| Crystal | Space group | Method | C44 [GPa] | Poisson's ratio (Voigt–Reuss–Hill average) | Polycrystalline longitudinal elastic wave velocity v_l [km/s] | Aggregate shear-wave velocity V_S [km/s] | Elastic Debye temperature θ_D [K] |
|---|---|---|---|---|---|---|---|
| rorisite (CaFCl) | - | PET-OMat-S (machine-learned potential) | 27.81 | 0.292 | 5.219 | 2.827 | 360.6 |
| zirconium aluminum nitride (ZrAlN₂) | P-3m1, No. 164 | PET-OMat-S (machine-learned potential) | 110.3 | 0.231 | 8.561 | 5.067 | 758.9 |